Compound	Symmetry	System	measured	Method	Result
strontium tin oxide	P6₃/mmc, no. 194	no spin	SrSnO3 (orthorhombic, Pnma): density = 6.56 g/cm³ (powder, X-ray density)	r2SCAN	density 5.47 g/cm³; cohesive energy 5.01 eV/atom
2H delafossite silver aluminium oxide	-	-	-	r2SCAN	density 6.29 g/cm³; energy above competing phases -59 meV/atom; cohesive energy 5.22 eV/atom